Simulation summary

Heusler TiCo2Sn in Fm-3m, +1% uniaxial strain along [110] by PET-OMat-S (machine-learned potential) → strain energy Es 1.023 meV per atom, axial stress under uniaxial loading (tensile positive) 2.348 GPa